First-principles data

Calculations on InS (space group #166) (+3% shear strain between [11-20] and [0001]) with SevenNet-0+D3(BJ) (machine-learned potential) yield an energy relative to the unstrained cell of 0.611 meV/atom and a shear stress of 0.247 GPa.
With r²SCAN+SOC, we obtain for TaNb$_5$S$_6$ (space group #162) (+3% biaxial strain in the (0001) plane) (remark: doubtful) an energy relative to the unstrained cell of 24.36 meV/atom.